First-principles data

Q: What does r2SCAN+rVV10 give for (C6H8N4)Cl2 in C2/m?
A: The electrons per atom (filled shells, Cl 3p) is 5.7 and the band centre from the valence band top (filled shells, Cl 3p) is -1.00 eV.

Task: estimate the DFT (r2SCAN) result for La2Co2Al in C2/c.
Answer: electrons per atom (filled shells, La 5d) 2.4, band centre from the Fermi level (filled shells, La 5d) -2.03 eV, electrons per atom (filled shells, La 4f) 0.2, band centre from the Fermi level (filled shells, La 4f) -1.32 eV, electrons per atom (filled shells, Co 3d) 7.9 and band centre from the Fermi level (filled shells, Co 3d) -1.68 eV

Q: What does DFT (r2SCAN) give for NiPd$_{2}$Cu in P4/mmm, #123?
A: The electrons per atom (filled shells, Ni 3d) is 8.7, the band centre from the Fermi level (filled shells, Ni 3d) is -2.07 eV, the electrons per atom (filled shells, Pd 4d) is 9.4, the band centre from the Fermi level (filled shells, Pd 4d) is -2.99 eV, the electrons per atom (filled shells, Cu 3d) is 9.8 and the band centre from the Fermi level (filled shells, Cu 3d) is -2.27 eV.

Q: What does DFT (r2SCAN) give for Sr$_{3}$Zn$_{2}$Al$_{2}$ in Pbcm, #57?
A: The electrons per atom (filled shells, Zn 3d) is 10, the band centre from the Fermi level (filled shells, Zn 3d) is -7.40 eV, the electrons per atom (filled shells, Al 3p) is 3.5 and the band centre from the Fermi level (filled shells, Al 3p) is -1.50 eV.

Q: What does DFT (r2SCAN) give for Ca$_{4}$SeS$_{3}$ in P2/c, #13?
A: The electrons per atom (filled shells, Se 4p) is 5.4, the band centre from the valence band top (filled shells, Se 4p) is -1.28 eV, the electrons per atom (filled shells, S 3p) is 5.4 and the band centre from the valence band top (filled shells, S 3p) is -1.57 eV.

Q: What does DFT (r2SCAN) give for SmPtAl in Pnma?
A: The electrons per atom (filled shells, Sm 5d) is 2.2, the band centre from the Fermi level (filled shells, Sm 5d) is -2.78 eV, the electrons per atom (filled shells, Pt 5d) is 9.0, the band centre from the Fermi level (filled shells, Pt 5d) is -3.92 eV, the electrons per atom (filled shells, Al 3p) is 2.2 and the band centre from the Fermi level (filled shells, Al 3p) is -3.02 eV.

Q: What does DFT (r2SCAN) give for Ca$_{8}$Mg$_{2}$Ni in C2/m, #12?
A: The electrons per atom (filled shells, Ni 3d) is 9.2 and the band centre from the Fermi level (filled shells, Ni 3d) is -1.44 eV.

Q: What does r2SCAN+rVV10 give for C6H18N16O6 in P-1?
A: The electrons per atom (filled shells, C 2p) is 2.0, the band centre from the valence band top (filled shells, C 2p) is -5.61 eV, the electrons per atom (filled shells, H 1s) is 0.5, the band centre from the valence band top (filled shells, H 1s) is -7.29 eV, the electrons per atom (filled shells, O 2p) is 4.6 and the band centre from the valence band top (filled shells, O 2p) is -3.64 eV.

Q: What does DFT (r2SCAN) give for Ba$_{6}$NiIn$_{2}$ in P2$_{1}$/c, #14?
A: The electrons per atom (filled shells, Ba 5p) is 6.0, the band centre from the Fermi level (filled shells, Ba 5p) is -14.36 eV, the electrons per atom (filled shells, Ni 3d) is 9.2, the band centre from the Fermi level (filled shells, Ni 3d) is -1.56 eV, the electrons per atom (filled shells, In 5s) is 1.7 and the band centre from the Fermi level (filled shells, In 5s) is -4.89 eV.

Task: estimate the DFT (r2SCAN) result for Ba$_{2}$PdPt$_{3}$As$_{4}$ in P$\bar{4}$m2, #115.
Answer: electrons per atom (filled shells, As 4s) 1.7, band centre from the Fermi level (filled shells, As 4s) -11.31 eV, electrons per atom (filled shells, As 4p) 3.8 and band centre from the Fermi level (filled shells, As 4p) -3.75 eV

Task: estimate the DFT (r2SCAN) result for YMnNiSi$_{2}$ in I$\bar{4}$m2, #119.
Answer: electrons per atom (filled shells, Y 4d) 2.3, band centre from the Fermi level (filled shells, Y 4d) -2.90 eV, electrons per atom (filled shells, Mn 3d) 5.7, band centre from the Fermi level (filled shells, Mn 3d) -3.07 eV, electrons per atom (filled shells, Ni 3d) 8.9 and band centre from the Fermi level (filled shells, Ni 3d) -2.32 eV

Q: What does DFT (r2SCAN) give for Tl$_{3}$Hg$_{2}$ZnF$_{9}$ in P$\bar{3}$m1, #164?
A: The electrons per atom (filled shells, Tl 6s) is 1.9, the band centre from the valence band top (filled shells, Tl 6s) is -2.59 eV, the electrons per atom (filled shells, Tl 6p) is 0.4, the band centre from the valence band top (filled shells, Tl 6p) is -3.25 eV, the electrons per atom (filled shells, Hg 5d) is 9.9 and the band centre from the valence band top (filled shells, Hg 5d) is -4.37 eV.

Q: What does r2SCAN+rVV10 give for Ru$_{2}$I$_{5}$Cl in Amm2, #38?
A: The electrons per atom (filled shells, Ru 4d) is 7.0, the band centre from the Fermi level (filled shells, Ru 4d) is -2.37 eV, the electrons per atom (filled shells, I 5p) is 5.1, the band centre from the Fermi level (filled shells, I 5p) is -2.77 eV, the electrons per atom (filled shells, Cl 3p) is 5.3 and the band centre from the Fermi level (filled shells, Cl 3p) is -4.06 eV.

Q: What does r2SCAN+rVV10 give for C$_{8}$H$_{16}$Br$_{2}$CuN$_{8}$O$_{2}$ in P2$_{1}$/c, #14?
A: The electrons per atom (filled shells, Cu 3d) is 9.4, the band centre from the valence band top (filled shells, Cu 3d) is -2.23 eV, the electrons per atom (filled shells, C 2p) is 2.7, the band centre from the valence band top (filled shells, C 2p) is -5.67 eV, the electrons per atom (filled shells, O 2p) is 4.3 and the band centre from the valence band top (filled shells, O 2p) is -3.50 eV.

Q: What does DFT (r2SCAN) give for La2AuC2 in C2/c?
A: The electrons per atom (filled shells, La 5d) is 2.0, the band centre from the Fermi level (filled shells, La 5d) is -2.75 eV, the electrons per atom (filled shells, La 4f) is 0.2, the band centre from the Fermi level (filled shells, La 4f) is -2.61 eV, the electrons per atom (filled shells, Au 5d) is 9.6 and the band centre from the Fermi level (filled shells, Au 5d) is -4.68 eV.

Task: estimate the DFT (r2SCAN) result for K$_{3}$(HF)$_{2}$(HSO$_{4}$)(SO$_{4}$) in C2, #5.
Answer: electrons per atom (filled shells, K 3p) 6.0, band centre from the valence band top (filled shells, K 3p) -10.68 eV, electrons per atom (filled shells, H 1s) 0.3, band centre from the valence band top (filled shells, H 1s) -7.50 eV, electrons per atom (filled shells, S 3p) 1.3 and band centre from the valence band top (filled shells, S 3p) -5.74 eV

Q: What does DFT (r2SCAN) give for Ba$_{2}$InSn$_{3}$ in Fmmm, #69?
A: The electrons per atom (filled shells, Ba 5p) is 6.0, the band centre from the Fermi level (filled shells, Ba 5p) is -14.06 eV, the electrons per atom (filled shells, In 5s) is 1.3, the band centre from the Fermi level (filled shells, In 5s) is -6.00 eV, the electrons per atom (filled shells, In 5p) is 2.4 and the band centre from the Fermi level (filled shells, In 5p) is -2.74 eV.

Task: estimate the DFT (r2SCAN) result for Mn$_{5}$Si$_{3}$ in Cmmm, #65.
Answer: electrons per atom (filled shells, Mn 3d) 5.9, band centre from the Fermi level (filled shells, Mn 3d) -2.57 eV, electrons per atom (filled shells, Si 3p) 3.1 and band centre from the Fermi level (filled shells, Si 3p) -4.66 eV

Task: estimate the DFT (r2SCAN) result for NiPdCuAl in I$\bar{4}$m2, #119.
Answer: electrons per atom (filled shells, Al 3p) 2.4 and band centre from the Fermi level (filled shells, Al 3p) -4.01 eV

Q: What does r2SCAN+rVV10 give for Au$_{2}$SnTe in P2$_{1}$/m, #11?
A: The electrons per atom (filled shells, Au 5d) is 9.7, the band centre from the Fermi level (filled shells, Au 5d) is -4.59 eV, the electrons per atom (filled shells, Sn 5s) is 1.7, the band centre from the Fermi level (filled shells, Sn 5s) is -7.26 eV, the electrons per atom (filled shells, Sn 5p) is 2.5 and the band centre from the Fermi level (filled shells, Sn 5p) is -3.77 eV.

Q: What does DFT (r2SCAN) give for Bi$_{14}$WO$_{24}$ in P1, #1?
A: The electrons per atom (filled shells, Bi 6s) is 1.7, the band centre from the valence band top (filled shells, Bi 6s) is -8.00 eV, the electrons per atom (filled shells, Bi 6p) is 1.4, the band centre from the valence band top (filled shells, Bi 6p) is -3.21 eV, the electrons per atom (filled shells, W 5d) is 3.2 and the band centre from the valence band top (filled shells, W 5d) is -4.54 eV.

Q: What does r2SCAN+rVV10 give for K$_{4}$ScPu$_{3}$S$_{8}$ in R$\bar{3}$m, #166?
A: The electrons per atom (filled shells, K 3p) is 6.0, the band centre from the valence band top (filled shells, K 3p) is -14.32 eV, the electrons per atom (filled shells, Sc 3d) is 1.5, the electrons per atom (filled shells, Pu 6d) is 2.0, the electrons per atom (filled shells, Pu 5f) is 5.3 and the band centre from the valence band top (filled shells, Pu 5f) is -0.78 eV.

Task: estimate the DFT (r2SCAN) result for CsTl$_{2}$F$_{7}$ in Cmmm, #65.
Answer: electrons per atom (filled shells, F 2p) 5.6 and band centre from the valence band top (filled shells, F 2p) -1.27 eV

Q: What does r2SCAN+rVV10 give for LaGeSe$_{3}$ in P2$_{1}$/c, #14?
A: The electrons per atom (filled shells, Se 4p) is 4.5 and the band centre from the valence band top (filled shells, Se 4p) is -2.24 eV.